Computed values

a-InGaZnO4 at a low density of 5.53 g/cm³, In atom (neighbours O at 2.11, 2.19, 2.21 and 2.38 Å; H at 2.10 Å; nearest metal Ga at 3.03 Å; 1.94 Å from the defect) with the most spin in its sphere at an O vacancy holding one H (charge 0; as H on metal; the missing O was bonded to 2 In and 1 Ga; nearest metals In at 1.9 Å, Ga at 2.0 Å, In at 2.2 Å, Zn at 3.9 Å and Zn at 3.9 Å); r²SCAN (remark: a learned potential made the glass; this form is never the stable one in HSE06); net s spin on the atom (in its PAW sphere) 0.080 electrons; net p spin on the atom (in its PAW sphere) 0.054 electrons; net d spin on the atom (in its PAW sphere) 0.008 electrons
bare Cu(111) surface, etch step CH3F(g) → CH3 (on 3 Cu) + F (on 3 Cu) (CH3F breaking its C-F bond), 0.88 nm² surface cell; r2SCAN+rVV10; F-C distance at the transition state (a bond that the reaction breaks) 1.99 Å; lower bound on the transition state's imaginary frequency 499 cm-1
reaction MoHCp(CO)3(g) + 5 H2O2(g) → Mo(s) + 5 CO2(g) + 3 CO(g) + 8 H2(g); RPBE//rev-vdW-DF2 (remark: this method missed its lab check, putting depositions too far uphill); electronic reaction energy -11.40 eV; reaction free energy with each gas at 1 bar (200 °C) -18.84 eV; reaction free energy with each gas at 1 bar (300 °C) -20.06 eV; reaction free energy with each gas at 1 bar (400 °C) -21.29 eV
P + Co system (two neutral atoms in free space), lowest electronic state found, relative to the separated-atom limit; scalar-relativistic LDA (remark: not checked against measurements); interaction energy (0.5 Å apart) 788.2 eV; interaction energy (0.6 Å apart) 454.2 eV; interaction energy (0.7 Å apart) 265.0 eV; interaction energy (0.8 Å apart) 149.0 eV; interaction energy (0.9 Å apart) 84.56 eV; interaction energy (1 Å apart) 49.20 eV
reaction Al(CH3)3* → Al(CH3)2* + CH3* on Al/Ni-terminated NiAl(110) precovered with 7.5 Cl per nm², surface cell area 0.94 nm²; harmonic transition-state theory on rev-vdW-DF2 (remark: this method missed its lab check on clean surfaces' barriers); log10 of the forward rate constant in s⁻¹ (200 °C) 3.4; log10 of the forward rate constant in s⁻¹ (300 °C) 4.6; log10 of the forward rate constant in s⁻¹ (400 °C) 5.4; log10 of the reaction probability per collision from the gas (300 °C, if the layer doesn't block it) -7.4
silicon, W_i center, charge +1, spin 1/2, about C3v symmetry, nucleus: W with 10 Si at 2.43 to 2.79 Å, part of the defect and with the most spin; DD-PBE0 on HSE06 geometries (remark: transition-metal guests' couplings missed their lab check; sensitive to the k-mesh; much of the isotropic part may be the PAW potential's error; the PAW potential made test molecules' isotropic parts too large; rough, as it's sensitive to the k-mesh; the orbital term is left out, and may be large; the isotropic part lacks core polarization); isotropic ¹⁸³W hyperfine coupling a -28.2 MHz
gallium arsenide, O_i center, defect charge of -2; PBEsol; distance from O to Ga (the 4 nearest Ga) 2.08 Å; stretching force constant between O and Ga (the 4 nearest Ga) 2.3 eV/Å²; distance from O to As (the 6 nearest As) 2.98 Å; stretching force constant between O and As (the 6 nearest As) 2.1 eV/Å²
gas-phase reaction InCl2(OMe) → InCl2 + OMe; CCSD(T)//PBE0-D3(BJ) (remark: not checked against measurements); bond dissociation enthalpy at 298 K 287.3 kJ/mol
In-Ga-Zn oxide (amorphous, 10:1:1 metal atomic ratio), O atom (bonded to 3 In; to 3 In and 1 Zn without the defect; 2.75 Å from the defect) at an O vacancy (charge 0; the missing O was bonded to 3 In; nearest metals In at 1.8 Å, In at 2.3 Å, In at 2.3 Å, In at 3.1 Å and In at 3.6 Å); r²SCAN (remark: not checked against measurements; a learned potential made the glass; it may ionize in a larger cell; with the core hole its sign may differ); initial-state O 1s binding-energy shift (relative to its element's mean in the defect-free film) 0.03 eV; initial-state O 1s binding-energy shift (relative to the same atom without the defect) -0.23 eV
Cr_S defect in a free-standing 2H-MoS2 monolayer; HSE06 (remark: such sites, shapes and spins missed their lab check); Bader charge of the Cr atom (charge -1) 0.69 e
bare Co(0001), ethanol adsorbed, 0.84 nm² cell; transition-state theory on r2SCAN+rVV10; Arrhenius activation energy of molecular desorption (250 °C) 0.68 eV; log10 of the prefactor of molecular desorption in s⁻¹ (250 °C) 16.1; log10 of the rate constant of molecular desorption in s⁻¹ (150 °C) 8.0; log10 of the rate constant of molecular desorption in s⁻¹ (250 °C) 9.5; log10 of the rate constant of molecular desorption in s⁻¹ (350 °C) 10.6; log10 of the rate constant of molecular desorption in s⁻¹ (450 °C) 11.3
GeH4 adsorbed on α-cristobalite SiO2(101) with 4.9 single silanols per nm², coverage 0.61 per nm², intact; RPBE-D3//r2SCAN+rVV10 (remark: the same calculation in r2SCAN+rVV10 missed its lab check); adsorption energy (negative if bound) -0.19 eV
ruthenium in P63/mmc, Ga_Ru center; PBEsol + defect scattering theory; residual resistivity in the dilute limit (averaged over directions) 7.17 μΩ cm per at.%
gas-phase reaction Al(EtCp)Cl2 → AlCl2 + EtCp; PBE0-D3(BJ) (remark: not checked against measurements); reaction enthalpy at 298 K 328.1 kJ/mol; reaction entropy at 298 K and 1 bar 194 J/(mol K)
reaction SiH3Cl* → SiH3* + Cl* on Si-terminated C54-TiSi2(111) precovered with 10.3 Cl per nm², surface cell area 1.36 nm²; RPBE//rev-vdW-DF2 (remark: the layer has a lower arrangement that the search missed; the barrier may be too high, as the path starts above the reactants' lowest state; the surface itself rearranges; counts from the reactant's rearranged layer; the top may be too high, as its layer is in a higher form than the reactant's; may include a further rebuilding of the surface; the clean surface's value is doubtful); energy of the transition state less that on the clean surface, both relative to the gas 2.80 eV
non-polar orthorhombic (Pbcn) HfO2 with uncompensated vacancies on 4.69% of the O sites, no applied stress or strain, modeled with a Hf32O61 cell; r2SCAN+rVV10 (remark: not checked against measurements); shortest edge of the pseudocubic cell 4.936 Å; middle edge of the pseudocubic cell 5.164 Å; longest edge of the pseudocubic cell 5.636 Å
reaction Ti(NH2)(Cp)* → Ti(NH2)* + (Cp)* on N/Ti-terminated TiN(100); harmonic transition-state theory on r2SCAN+rVV10//rev-vdW-DF2 (remark: the same calculation in rev-vdW-DF2 missed its lab check on barriers); log10 of the forward rate constant in s⁻¹ (200 °C) -8.6; log10 of the forward rate constant in s⁻¹ (300 °C) -4.8; log10 of the forward rate constant in s⁻¹ (400 °C) -2.0; log10 of the backward rate constant in s⁻¹ (300 °C, per site at unit coverages) 11.4
loss of a neutral Cl atom from gaseous MoCl⁻ to give Mo⁻; ωB97M-V//ωB97X-D3(BJ) (remark: not checked against measurements; a ground state's spin is unsure); dissociation energy at 0 K 4.35 eV
PtCl2(CO)* → PtCl2* + CO* reaction on silicon-terminated PtSi(011) (axes b < a < c); optB88-vdW//rev-vdW-DF2 (remark: the same calculation in rev-vdW-DF2 missed its lab check); activation barrier from the adsorbed reactant 1.18 eV
an isolated pair of neutral Li and Zn atoms, lowest electronic state found, relative to the separate atoms; scalar-relativistic LDA (remark: not checked against measurements); interaction energy (0.7 Å apart) 70.80 eV; interaction energy (0.8 Å apart) 43.30 eV; interaction energy (0.9 Å apart) 27.54 eV; interaction energy (1 Å apart) 18.30 eV; interaction energy (1.1 Å apart) 12.63 eV; interaction energy (1.2 Å apart) 8.967 eV
bulk YF3 in Pnma, etch reaction YF3(s) + 3 Hhfac(g) → Y(hfac)3(g) + 3 HF(g); r2SCAN+rVV10; overall reaction energy per atom removed 2.98 eV
Ge vacancy close to the interface of a Si0.75Ge0.25 epilayer pseudomorphically strained to Si(001), depth in Si0.75Ge0.25 = 4.9 Å relative to interface 1, first-shell neighbours 1×Ge, 3×Si; HISS (remark: one site in one model; one charge is only metastable; the same calculation in HSE06 missed its lab check); transition level above valence band of Si0.75Ge0.25 (+2/+1) -0.14 eV
β-Si3N4(0001) with 6.0 NH2/nm² and 6.0 NH/nm², band of the antisymmetric Mo-F stretch of F bonded to Mo (mixed with the motion of the slab's own bonds; wag of NH2 bonded to Si; one mode per cell) at the reacting site after the step N-H* + MoF6 → N-MoF5* + HF, cell area 1.5 nm²; r2SCAN+rVV10 (remark: the product may have lower forms; less sure, as it couples to atoms that were held); share of the named motion in the band 43 %
gas-phase dissociative electron attachment e⁻ + PGMEA → CH3OCH2CH(CH3)OCO⁻ + CH3, parent molecule: 1-methoxy-2-propyl acetate; PBE0-D3(BJ)//ωB97X-D3(BJ) (remark: not checked against measurements); thermochemical threshold energy at 0 K 2.68 eV
unsupported (010) nanosheet comprising 6 cationic layers of orthorhombic Pca21-HfO2, bare 2×1 slab, polar axis along c; r2SCAN+rVV10 (remark: not checked against measurements); mean bond length in cation layer 1 (counted from the face with the higher vacuum level) 2.053 Å; mean bond length in cation layer 2 (counted from the face with the higher vacuum level) 2.122 Å; mean bond length in cation layer 3 (counted from the face with the higher vacuum level) 2.128 Å; mean bond length in cation layer 4 (counted from the face with the higher vacuum level) 2.129 Å; mean bond length in cation layer 5 (counted from the face with the higher vacuum level) 2.120 Å; mean bond length in cation layer 6 (counted from the face with the higher vacuum level) 2.053 Å
amorphous oxide of In and Zn in the atomic ratio 5:1, In atom (bonded to 6 O; to 5 O without the defect; 2.63 Å from the defect) at interstitial H (charge -1; as a hydroxyl; nearest metals In at 2.4 Å, In at 2.6 Å, In at 2.6 Å, In at 2.9 Å and In at 3.0 Å); r²SCAN (remark: not checked against measurements; a learned potential made the glass; it may ionize in a larger cell; metals trap two of the electrons, and in HSE06 such forms are almost never as stable as charge +1; includes a lasting rearrangement of the glass; without the cell's charged background, about 0.2 eV higher per unit of positive charge; with the core hole its sign may differ); initial-state In 1s binding-energy shift (relative to its element's mean in the defect-free film) -0.26 eV; initial-state In 1s binding-energy shift (relative to the same atom without the defect) -0.32 eV
O vacancy with added H near the interface of SiO2 on 4H-SiC(11-20), at a depth of 0.6 Å in amorphous SiO2 from interface 1; HSE06 (remark: one site in one model; the passivant doesn't stay bonded at the defect); net spin moment (charge state +3) 0.00 μB; length of the H atom's shortest bond, to O (charge state +3) 0.988 Å; intrinsic atomic orbital (IAO) charge of the H atom (charge state +3) 0.43 e
F on O's site in amorphous In-Ga-Zn oxide (In:Ga:Zn = 2:1:3), at an O site originally bonded to In at 2.05 Å, Zn at 2.16 Å, In at 2.28 Å, In at 2.29 Å; HSE06 (remark: a learned potential made the glass; not checked against measurements; one site in one model); reaction energy of filling the O vacancy (negative if favourable) (from ½F2, charge 0 when empty and +1 when filled, Fermi level at the conduction band minimum) -4.35 eV; reaction energy of filling the O vacancy (negative if favourable) (from ½F2, charge +2 when empty and +1 when filled, Fermi level at the conduction band minimum) -3.73 eV
dissociative electron capture by gaseous ZrH2Cl2 to give ZrH2Cl + Cl⁻; r2SCAN-D4//ωB97X-D3(BJ) (remark: not checked against measurements; a structure keeps a stray imaginary mode); thermochemical threshold energy at 0 K 1.67 eV
gaseous Mo(O)HCl⁺, quartet, rearranged, cation of: chlorohydridooxomolybdenum; ωB97M-V//ωB97X-D3(BJ); electronic energy of the doublet relative to the quartet 0.55 eV
rock-salt MgO, (001) film at -1% biaxial strain, space group I4/mmm, pseudocubic axes a ≤ b; PBEsol on r2SCAN+rVV10 geometries (remark: this method missed its lab check); optical permittivity along a 3.12; optical permittivity along b 3.12; optical permittivity along c 3.16
amorphous In-Ga-Zn oxide (In:Ga:Zn = 1:1:2), In atom (bonded to 5 O; 3.28 Å from the defect) at interstitial H (charge +1; as a hydroxyl; nearest metals Ga at 2.4 Å, Ga at 2.6 Å, In at 2.8 Å, Zn at 3.1 Å and In at 3.3 Å); r²SCAN (remark: not checked against measurements; a learned potential made the glass; without the cell's charged background, about 0.2 eV higher per unit of positive charge; with the core hole its sign may differ); initial-state In 1s binding-energy shift (relative to its element's mean in the defect-free film) 0.00 eV; initial-state In 1s binding-energy shift (relative to the same atom without the defect) 0.11 eV